Calculated properties

PBEsol on HSE06 geometries gives B_Ga-F_N in hexagonal gallium(III) nitride (charge +1, spin 1/2, about C1 symmetry, nucleus: Ga with 4 N at 1.93 to 1.96 Å, 3.15 Å from the atom with the most spin) (remark: this charge is never the stable one) a quadrupole coupling eQVzz/h of ⁶⁹Ga of 2.69 MHz and a net spin on the atom (in its Voronoi cell) of 0.011 electrons.
PBEsol on HSE06 geometries gives Ca_Ga-Hf_Ga in β-gallia (C2/m) (charge +1, spin 1/2, on the Ga site with 6 O at a mean 2.00 Å and the Ga site with 6 O at a mean 2.00 Å, about C1 symmetry, nucleus: Ga with 4 O at 1.80 to 1.91 Å, 1.91 Å from the atom with the most spin) a quadrupole coupling eQVzz/h of ⁶⁹Ga of 28.5 MHz and a net spin on the atom (in its Voronoi cell) of -0.003 electrons.